bare Ir(111) surface, surface Ir atom (bonded to 9 Ir, and to O of the adsorbate; level with the adsorbate-free surface's top heavy atom; one of 2 alike) beside intact adsorbed hexafluoroacetylacetone (enol), θ = 0.98 nm⁻² | RPBE ΔSCF on r²SCAN+rVV10 geometries (remark: its lab check passed, but had no case like this) | binding energy Eb of the iridium 4f7/2 level with respect to the Fermi energy after calibration to one experimental line: 60.44 eV | ΔEB(Ir 4f7/2) relative to the substrate line: -0.37 eV